Computed values

Compound & Symmetry & System & Method & Remark & Result \\
\hline
cleavage of the Mo–O bond by H2SO4 in water for the MoO2(OH)-OMoO2OH cluster model of MoO3 & - & 3 further explicit waters, etchant at 1 mol/L, its parts already together, a path on which the metal first binds the new group & PBE0-D3(BJ)/SMD//B3LYP-D4 & this method missed its lab check; includes the metal's uptake of water; the metal may hold too few waters; forms with a further bridge, which can be much lower, were left out & relative Gibbs energy of the pre-reactive complex (25 °C, separated reactants as zero) 0.4 kJ/mol; G(TS1) − G(separated reactants) for Mo–O formation at 25 °C 28.6 kJ/mol; free energy at 25 °C of the intermediate with the bond unbroken and a new non-aqua ligand on the metal centre, relative to the isolated reactants -2.8 kJ/mol; G_rel of the product complex (25 °C, reference: infinitely separated reactants) 28.3 kJ/mol \\
gas-phase reaction MoO2Br2 + SiH(OSiH3)3 → MoH(O)2Br + SiBr(OSiH3)3 & - & second reactant: a molecular model of a hydride; surface modeled: silica & ωB97M-V//ωB97X-D3(BJ) & - & Eckart transmission coefficient for the highest-energy transition state at 100 °C 1; Eckart transmission coefficient for the highest-energy transition state at 200 °C 1; Eckart transmission coefficient for the highest-energy transition state at 300 °C 1; Eckart transmission coefficient for the highest-energy transition state at 400 °C 1 \\
low-density amorphous InGaZnO4 (5.53 g/cm³) & - & O atom (neighbours Ga at 1.83 Å (which has 4 O), Zn at 1.96 Å (4 O), In at 2.06 Å (5 O)), defect-free, quenched sample 4, 1 eV broadening, energy scale calibrated to ZnO's measured peak & r2SCAN with a full core hole & not checked against measurements; a learned potential made the glass & O K-edge absorption cross section at the 1st of 2 peaks 0.99 Mb; absolute height of the 2nd of 2 peaks in the oxygen K-edge absorption spectrum 0.57 Mb \\
Ir & Fm-3m & Ru migration by the vacancy mechanism, on Ir's site, paired with a vacancy of Ir & PBEsol on r2SCAN geometries & the same calculation in r2SCAN missed its lab check on differences between solutes & Q with thermal equilibrium vacancies 4.81 eV; diffusion activation energy at constant vacancy concentration 2.97 eV \\
AbA-BcB-CaC-AcA stacked WS2 homostructure of 4 layers & - & sites lettered from the bottom, anions in capitals & HSE06 on r2SCAN+rVV10 geometries & not checked against measurements & mean on-site electrostatic potential of layer 2 with respect to that of layer 1 (layers labeled from the bottom) -42.0 mV; mean on-site electrostatic potential of layer 3 with respect to that of layer 2 (layers labeled from the bottom) -49.5 mV; mean on-site electrostatic potential of layer 4 with respect to that of layer 3 (layers labeled from the bottom) -6.5 mV \\
wet-etch step in which HF in water breaks the Si-C bond of the SiC or SiCO model cluster SiF3-CH2SiH3 & - & 3 further explicit waters, etchant at 1 mol/L, associative path & LC-ωPBE-D3(BJ)/SMD//B3LYP-D4 & this method missed its lab check & relative Gibbs energy of the pre-reactive complex (25 °C, separated reactants as zero) 31.2 kJ/mol; Gibbs free energy of the first transition state (Si-F bond formation and H transfer) relative to the separated reactants at 25 °C 41.3 kJ/mol; Gibbs free energy change for forming the intermediate adduct from the separated reactants at 25 °C 15.5 kJ/mol; Gibbs energy of the second transition state relative to the separated reactants (Si-O forms, Si-C breaks and 2 H transfers, 25 °C) 141.4 kJ/mol; G_rel of the product complex (25 °C, reference: infinitely separated reactants) -60.1 kJ/mol \\
rutile TiO2 & P4_2/mnm & interstitial manganese & DD-RSH-CAM & - & nearest-neighbor Mn-O distance (charge state +7) 1.79 Å; nearest-neighbor Mn-O distance (charge state +4) 1.80 Å; nearest-neighbor Mn-O distance (charge state +3) 1.80 Å; nearest-neighbor Mn-O distance (charge state +2) 1.94 Å; nearest-neighbor Mn-O distance (charge state +1) 1.93 Å \\
gas-phase reaction Al(NMe2)(OiPr)2 → Al(OiPr)2 + NMe2 & - & - & PBE0-D3(BJ) & - & Al-N bond length to the leaving ligand in the reactant 1.765 Å; total Wiberg-Mayer bond order to the leaving ligand 0.86; relaxed force constant of the bond that breaks 397 N/m; Q_Bader(L), L = leaving ligand, reactant geometry -0.80 e; electronic dissociation energy with fragments kept at their geometries in the reactant 380 kJ/mol \\
β-phase Si3N4 (0001) surface functionalized with OH at 6.0 groups/nm² and NH at 6.0 groups/nm² & - & etch step (*N)2(*NH)SiF + HF(g) → (*N)(*NH)SiF2 + *NH (HF breaking the Si-N back bond (to *N)), 1.50 nm² cell & r2SCAN+rVV10 & not checked against measurements; the surface is metastable, as it has a lower form & reactant adsorption energy (negative if bound) -0.55 eV; relative energy of the product (separated reactants = 0) 0.08 eV; ΔE_r for the best of the sites examined (separated reactants to product) -0.28 eV \\
cyclo[CH2CH2CH2CHCH] on the Si termination of PtSi(011) (axis setting b < a < c) & - & - & detailed balance with unit sticking on optB88-vdW//rev-vdW-DF2 & the same calculation in rev-vdW-DF2 missed its lab check on binding energies & base-10 logarithm of the desorption rate constant in s⁻¹ at 200 °C -0.8; base-10 logarithm of the desorption rate constant in s⁻¹ at 300 °C 2.5; base-10 logarithm of the desorption rate constant in s⁻¹ at 400 °C 4.8 \\
bare Mo(110) & - & surface Mo atom (bonded to H and 10 Mo, and to S of the adsorbate; 0.1 Å above the adsorbate-free surface's top heavy atom) beside reacted BuSH (split into C4H9S (on Mo) and H (on Mo)), coverage 0.89 per nm² & r2SCAN+rVV10 & other products may be lower & molybdenum–hydrogen bond length 1.91 Å; lower end of the Mo–Mo bond-length range 2.71 Å; maximum Mo–Mo bond length 3.16 Å; Mo–S bond length to the adsorbate 2.47 Å \\
fourth transition state in the aqueous cleavage of the Si-O bond of Si(OH)F2-OSiH3 (a cluster model of SiO2) by water (helped by H3PO4) & - & 3 further explicit waters, etchant at 1 mol/L, associative path; at this point: Si-O breaks & B3LYP-D4/C-PCM & - & Si-O bond distance (bond to the leaving group) 2.217 Å; imaginary frequency (absolute value) 165 cm^-1 \\
amorphous multicomponent oxide with In, Ga and Zn cations in a mole ratio of 4:1:1 & - & O atom (neighbours Ga at 1.86 Å (which has 4 O), Zn at 2.03 Å (4 O), Zn at 2.07 Å (4 O), In at 2.30 Å (4 O); 2.62 Å from the defect) at an O vacancy (charge 0; the missing O was bonded to 1 In, 1 Ga and 2 Zn; nearest metals Ga at 1.6 Å, In at 1.7 Å, Zn at 2.4 Å, Zn at 2.5 Å and Zn at 3.5 Å), 1 eV broadening, energy scale calibrated to ZnO's measured peak & LAK with a full core hole on r2SCAN geometries & not checked against measurements; a learned potential made the glass & O K-edge absorption cross section at the 1st of 2 peaks 1.14 Mb; absolute height of the 2nd of 2 peaks in the oxygen K-edge absorption spectrum 0.98 Mb \\
N dangling bond (backed by two Ga and one Al) near the interface of Si3N4 on the polar faces of Al0.25Ga0.75N & - & 1.0 Å into the Al0.25Ga0.75N from interface 2, the N face, (000-1), of Al0.25Ga0.75N against Si3N4, total charge +1, reaction: N-H + H on an anion → bare N + H2 & DFT-r2SCAN & one path at one site in one model; the bonds that change differ from those named; the end was held apart, and is no minimum; a doubtful saddle; no saddle lies above both ends; more than one step, with one saddle converged; the path dips below its start; a lower spin state wasn't relaxed; only H's modes are counted; not checked against measurements & ZPE correction to the forward barrier (H) -0.233 eV; zero-point energy contribution to the forward reaction barrier for deuterium -0.165 eV; zero-point contribution to the barrier of the back reaction with hydrogen 0.000 eV; ΔE_ZPE,rev (D) 0.000 eV; ZPE(final state) − ZPE(initial state), H isotope -0.233 eV; difference in zero-point energy between products and reactants, with deuterium -0.165 eV \\
Si(001)-2x1:Cl & - & reaction GeH4(g) + Cl* → GeH3* + HCl(g) (exchange with a surface group; the two bonds swap partners) at a surface Ge atom next to Ge, 2.36 nm² cell & HSE06-D3(BJ)//r2SCAN+rVV10 & not checked against measurements & barrier height referenced to the adsorbed state 1.47 eV; E_TS relative to separated reactants 1.29 eV; reverse barrier height with respect to the products in their adsorbed state 1.21 eV \\
bare W(110) & - & HfCl4 adsorbed on a full inhibitor layer of acetylacetone (enol) (bound by Hacac → C5H7O2* + ½ H2; 2.7 per nm²), 1.48 nm² cell & r2SCAN+rVV10 & not checked against measurements & molecular adsorption energy (negative if bound) -0.41 eV \\
BPSG with an atomic ratio B:P:Si = 3:2:14 (modeled as Si28B6P4O75) & - & reaction Si-O + NH3 → Si-NH2 + H-O of one molecule with one Si-O bond, at one 1.61 Å bond picked as typical, with the attacked Si bonded to 4 O, and the leaving O to 2 Si at an angle of 139° to the bond & transition-state theory on r2SCAN+rVV10 & not checked against measurements; the glass is a bond-switching model; a higher saddle may lie on the way; no tunnelling or back reaction & log10(A/s⁻¹) at 25 °C (ZPE term included in A) 13.7; base-10 logarithm of the unimolecular rate constant in s⁻¹ for reaction of the pre-reactive complex at 400 °C -2.6; log10 of the reaction rate per bond in s⁻¹ at 400 °C, in equilibrium with the gas at 1 bar -6.4; log10(A/s⁻¹) at 400 °C (ZPE term included in A) 12.7; base-10 logarithm of the unimolecular rate constant in s⁻¹ for reaction of the pre-reactive complex at 900 °C 3.6; log10 of the reaction rate per bond in s⁻¹ at 900 °C, in equilibrium with the gas at 1 bar -1.3 \\
single V atom on freestanding pristine graphene & - & - & HSE06+rVV10 on r2SCAN+rVV10 geometries & not checked against measurements; assumes that the spin changes freely & trans-sheet penetration energy barrier measured from the as-landed position 7.31 eV \\
gallium-doped wurtzite Al0.75Sc0.25N (8.33% of cation sites) & - & (0001) film at +3% biaxial strain, one quasi-random Al32Sc12Ga4N48 cell, uniform polarization reversal through the layered hexagonal structure & DFT (LDA) & not checked against measurements & barrier height for polarization switching 88.1 meV per formula unit; energy offset of the reversed-polarization state from the starting state, without dopant migration 3.7 meV per formula unit \\
P21/c HfO2 with 6.25% of the cations replaced by Ca and 6.25% by Mo & - & stress-free, one quasi-random Hf28Ca2Mo2O64 cell & DFT (LDA) & not checked against measurements & short lattice constant of the pseudocubic cell 5.053 Å; intermediate pseudocubic lattice parameter 5.149 Å; largest of the three pseudocubic cell lengths 5.207 Å \\
gas-phase ion-pair formation e⁻ + BMe(NMe2)2 → BMe(NMe2)⁺ + NMe2⁻ + e⁻ & - & - & PBE0-D3(BJ)//ωB97X-D3(BJ) & not checked against measurements & 0 K thermochemical threshold energy 9.79 eV \\
amorphous multicomponent oxide with In, Ga and Zn cations in a mole ratio of 1:4:1 & - & O atom (bonded to 4 Ga; to 3 Ga without the defect; 2.64 Å from the defect) at an O vacancy holding one H (charge -1; as H on metal; the missing O was bonded to 3 Ga; nearest metals Ga at 1.5 Å, Ga at 1.6 Å, Ga at 2.1 Å, Ga at 2.7 Å and Ga at 3.4 Å) & LAK on r2SCAN geometries & such values missed their lab check; a learned potential made the glass; metals trap two of the electrons, and in HSE06 such forms are almost never as stable as charge +1 & C_Q(¹⁷O) 2.30 MHz \\
an adlayer of OH on Si-terminated NbSi2(10-12) & - & 1.53 nm² cell & RPBE//rev-vdW-DF2 & not checked against measurements; lies above a mixture of thinner and denser layers in rev-vdW-DF2 & mean reaction energy per adsorbate for forming the adlayer from H2O(g) and H2(g), at 5.9 nm⁻² -0.70 eV \\
gaseous SeS & - & name: selenium monosulfide & ωB97X-D3(BJ) & - & energy of zero-point vibrations 0.038 eV; vibrational frequency (harmonic) 608 cm^-1 \\
gas-phase silylation CoCp(CO)2 + SiH4 → Co(SiH3)(CO)2 + CpH & - & - & PW6B95-D3(BJ)//ωB97X-D3(BJ) & not checked against measurements; the saddle lies below the separated products & H(TS) − H(separated reactants) at 298 K on the triplet (S = 1) surface 165.2 kJ/mol \\
a vacancy of Mo in free-standing monolayer 2H-MoSe2 & - & - & r2SCAN+rVV10 + SOC & such values missed their lab check & trap level E_t − E_v (1+/0) -0.04 eV; donor ionization energy (1+/0) 1.50 eV; charge-state transition energy E(+1/0) on the absolute vacuum scale -5.52 eV; acceptor ionization energy (0/1-) 0.75 eV; trap depth E_c − E_t (0/1-) 0.72 eV; charge-state transition energy E(0/-1) on the absolute vacuum scale -4.73 eV \\
gaseous MeCp⁻ & - & singlet, anion of: methylcyclopentadienyl radical & ωB97X-D3(BJ) & - & shortest C–H bond distance 1.097 Å; longest C–H bond length 1.109 Å; shortest C–C bond 1.416 Å; length of the longest carbon–carbon bond 1.509 Å \\
amorphous Al2O3 with 7.2 OH per nm² & - & trimethylgallium adsorbed on a full inhibitor layer of (dimethylamino)trimethylsilane (bound by SiMe3(NMe2) + H* → SiC3H9* + C2H7N; 2.7 per nm²), 1.11 nm² cell, gas at 10 Pa & transition-state theory on optB88-vdW//r2SCAN+rVV10 & not checked against measurements; one patch of a glass that a learned potential made; the slab has a lower form; with estimated vibrations & log10 θ_eq of the intact molecule at 250 °C, neglecting reactions -5.5 \\
CaF2 & Fm-3m & Ti on Ca's site, with the pure elements as reservoirs & r2SCAN with HSE06 band edges & not checked against measurements & formation energy with the Fermi level at midgap 1.98 eV; equilibrium charge state for a mid-gap Fermi level 1 e \\
Ge & - & vacancy, at the measured lattice, charge -1, spin 1/2, about Cs symmetry, nucleus: Ge with 3 Ge at 2.48 to 2.57 Å, 3.49 Å from the atom with the most spin, mean of 2 alike & r2SCAN on HSE06 geometries & probably depends on the cell's size; sensitive to the k-mesh & net spin within the atom's Voronoi cell 0.028 electrons \\
interstitial B at the coincidence interface of Al3Sc(111) with N-terminated TiN(111) & - & most stable interstitial site, one solute atom per 0.87 nm², matched at 1:4 surface cells, rotated by 0°, TiN strained by -3.4% and -3.4% & DFT-r2SCAN & not checked against measurements; an idealized interface, with no sites tried inside the TiN & segregation energy referenced to an interstitial site in bulk Al3Sc (negative values favor segregation) 0.12 eV \\
gaseous RhCl3 & - & name: rhodium trichloride & PBE0-D3(BJ)//ωB97X-D3(BJ) & not checked against measurements; a ground state's spin is unsure; not a one-electron transition, so may not be a spectrum's first strong band & anion vertical electron detachment energy (VEDE) 4.58 eV \\